Crystal & Symmetry & System & Functional & Remark & Result \\
\hline
Ca2MnO3 & Immm & +3.6% uniaxial strain along [010] & PBEsol+DMFT & - & max. long-lived d moment (PM state) 4.864 Bohr magnetons; largest equal-time local magnetic moment of any d shell 4.877 Bohr magnetons \\
Ni5GaSe2 & I4/mmm & -2% biaxial strain in the (001) plane & PBEsol+DMFT & - & max. long-lived d moment (PM state) 0.084 Bohr magnetons; largest equal-time local magnetic moment of any d shell 1.024 Bohr magnetons; quasiparticle mass enhancement 1.397 \\
rhombohedral Ag2MnSO6 & R3, rhombohedral & - & PBEsol+DMFT & - & max. long-lived d moment (PM state) 2.963 Bohr magnetons; largest equal-time local magnetic moment of any d shell 3.158 Bohr magnetons \\
Cs2MnCl4 & I4/mmm & - & PBEsol+DMFT & not the ground state & max. long-lived d moment (PM state) 4.872 Bohr magnetons; largest equal-time local magnetic moment of any d shell 4.885 Bohr magnetons \\
hexagonal FeCoPt2Ni2 & P-6m2, hexagonal & P = 4 GPa & PBEsol+DMFT & - & max. long-lived d moment (PM state) 2.615 Bohr magnetons; largest equal-time local magnetic moment of any d shell 2.817 Bohr magnetons \\
GdFeO3-type LaTiO3 & - & strained +6.75% in shear between [010] and [001] & PBEsol+DMFT & - & max. long-lived d moment (PM state) 0.436 Bohr magnetons; largest equal-time local magnetic moment of any d shell 1.348 Bohr magnetons; quasiparticle mass enhancement 1.837 \\
VGa2 & P6222 & - & PBEsol+DMFT & - & max. long-lived d moment (PM state) 0.860 Bohr magnetons; largest equal-time local magnetic moment of any d shell 2.148 Bohr magnetons; quasiparticle mass enhancement 1.687 \\
rhombohedral MnFeCo4Ga2 & R-3m, rhombohedral & R-3m configuration, 50% heteroatomic pairs & PBEsol+DMFT & - & max. long-lived d moment (PM state) 3.401 Bohr magnetons; largest equal-time local magnetic moment of any d shell 3.594 Bohr magnetons \\
orthorhombic MgFePd6 & Cmmm, orthorhombic & - & PBEsol+DMFT & - & max. long-lived d moment (PM state) 2.985 Bohr magnetons; largest equal-time local magnetic moment of any d shell 3.087 Bohr magnetons \\
rhombohedral V6C3O & R3, rhombohedral & - & PBEsol+DMFT & - & max. long-lived d moment (PM state) 0.171 Bohr magnetons; largest equal-time local magnetic moment of any d shell 1.805 Bohr magnetons; quasiparticle mass enhancement 1.288 \\
LiFeO3 & R-3 & - & PBEsol+DMFT & - & max. long-lived d moment (PM state) 2.803 Bohr magnetons; largest equal-time local magnetic moment of any d shell 3.076 Bohr magnetons \\
tetragonal Co4Rh & I4/m, tetragonal & P = 4 GPa & PBEsol+DMFT & - & max. long-lived d moment (PM state) 0.649 Bohr magnetons; largest equal-time local magnetic moment of any d shell 1.607 Bohr magnetons; quasiparticle mass enhancement 1.991 \\
monoclinic RuAsSe & P21, monoclinic & - & PBEsol+DMFT & - & max. long-lived d moment (PM state) 0.051 Bohr magnetons; largest equal-time local magnetic moment of any d shell 1.421 Bohr magnetons \\
tetragonal La2Ni4CoSi3 & P-4m2, tetragonal & strained +1.8% in shear between [100] and [001] & PBEsol+DMFT & - & max. long-lived d moment (PM state) 1.448 Bohr magnetons; largest equal-time local magnetic moment of any d shell 1.799 Bohr magnetons \\
tetragonal RhCuAl3 & I4mm, tetragonal & - & PBEsol+DMFT & - & max. long-lived d moment (PM state) 0.060 Bohr magnetons; largest equal-time local magnetic moment of any d shell 1.095 Bohr magnetons; quasiparticle mass enhancement 1.037 \\
MnCoAl & I4mm & - & PBEsol+DMFT & - & max. long-lived d moment (PM state) 2.307 Bohr magnetons; largest equal-time local magnetic moment of any d shell 2.843 Bohr magnetons \\
cubic Nb & Pm-3n, cubic & - & PBEsol+DMFT & - & max. long-lived d moment (PM state) 0.196 Bohr magnetons; largest equal-time local magnetic moment of any d shell 1.762 Bohr magnetons; quasiparticle mass enhancement 1.135 \\
tetragonal PtRhCo8 & P4/m, tetragonal & biaxial ε∥ = +1%, (001) plane & PBEsol+DMFT & - & max. long-lived d moment (PM state) 0.970 Bohr magnetons; largest equal-time local magnetic moment of any d shell 1.697 Bohr magnetons; quasiparticle mass enhancement 2.567 \\
tetragonal CrV2CN2 & I4/mmm, tetragonal & - & PBEsol+DMFT & not the ground state & max. long-lived d moment (PM state) 0.813 Bohr magnetons; largest equal-time local magnetic moment of any d shell 2.034 Bohr magnetons; quasiparticle mass enhancement 1.665 \\
trigonal Ti2MoSe2Te4 & P3m1, trigonal & - & PBEsol+DMFT & - & max. long-lived d moment (PM state) 0.188 Bohr magnetons; largest equal-time local magnetic moment of any d shell 1.814 Bohr magnetons; quasiparticle mass enhancement 1.147 \\
Zr4HfCrN6 & C2/m & - & PBEsol+DMFT & - & max. long-lived d moment (PM state) 1.463 Bohr magnetons; largest equal-time local magnetic moment of any d shell 2.303 Bohr magnetons; quasiparticle mass enhancement 2.435 \\
tetragonal NbAu & P4/mmm, tetragonal & - & PBEsol+DMFT & - & max. long-lived d moment (PM state) 0.163 Bohr magnetons; largest equal-time local magnetic moment of any d shell 1.763 Bohr magnetons; quasiparticle mass enhancement 1.132 \\
tetragonal MnCu4Al5 & P4/mmm, tetragonal & ε_biax = -2.25% in the (100) plane, all other strains zero & PBEsol+DMFT & - & max. long-lived d moment (PM state) 0.965 Bohr magnetons; largest equal-time local magnetic moment of any d shell 2.023 Bohr magnetons; quasiparticle mass enhancement 1.891 \\
cubic Cr3Ge & Fm-3m, cubic & biaxial ε∥ = -1%, (111) plane & PBEsol+DMFT & - & max. long-lived d moment (PM state) 0.574 Bohr magnetons; largest equal-time local magnetic moment of any d shell 2.090 Bohr magnetons; quasiparticle mass enhancement 1.568 \\
tetragonal VFe8 & I4/mmm, tetragonal & - & PBEsol+DMFT & - & max. long-lived d moment (PM state) 1.652 Bohr magnetons; largest equal-time local magnetic moment of any d shell 2.276 Bohr magnetons \\
trigonal Co3Ni5Ge4 & P3m1, trigonal & - & PBEsol+DMFT & - & max. long-lived d moment (PM state) 0.347 Bohr magnetons; largest equal-time local magnetic moment of any d shell 1.456 Bohr magnetons; quasiparticle mass enhancement 1.502 \\
hexagonal Hf6NiGa2 & P-62m, hexagonal & - & PBEsol+DMFT & - & max. long-lived d moment (PM state) 0.028 Bohr magnetons; largest equal-time local magnetic moment of any d shell 1.067 Bohr magnetons; quasiparticle mass enhancement 1.012 \\
trigonal VWIn & P3m1, trigonal & in the unit cell of VWAl & PBEsol+DMFT & - & max. long-lived d moment (PM state) 0.042 Bohr magnetons; largest equal-time local magnetic moment of any d shell 1.787 Bohr magnetons; quasiparticle mass enhancement 1.159 \\
orthorhombic CrAg3Te4 & Imm2, orthorhombic & - & PBEsol+DMFT & - & max. long-lived d moment (PM state) 3.495 Bohr magnetons; largest equal-time local magnetic moment of any d shell 3.765 Bohr magnetons \\
tetragonal HfRh4In2Si & P4/mmm, tetragonal & - & PBEsol+DMFT & - & max. long-lived d moment (PM state) 0.046 Bohr magnetons; largest equal-time local magnetic moment of any d shell 1.179 Bohr magnetons; quasiparticle mass enhancement 1.073 \\
Co2PtNi & P4/mmm & -1.6% biaxial strain in the (001) plane & PBEsol+DMFT & - & max. long-lived d moment (PM state) 1.160 Bohr magnetons; largest equal-time local magnetic moment of any d shell 1.734 Bohr magnetons; quasiparticle mass enhancement 2.826 \\
trigonal TiPt2S3Se3 & P3m1, trigonal & in the unit cell of HfPt2S3Se3 & PBEsol+DMFT & - & max. long-lived d moment (PM state) 0.000 Bohr magnetons; largest equal-time local magnetic moment of any d shell 1.454 Bohr magnetons \\